{"formula": "monoclinic HfO2", "sg": "No. 14", "case": "W interstitial (W(i)), in the q = 0 charge state", "xc": "r2SCAN meta-GGA", "remark": "such values missed their lab check; the ground state's spin is unsure", "initial-state O 1s binding-energy shift from the perfect crystal (one atom 3.3 Å from the defect's centre) [eV]": 0.09}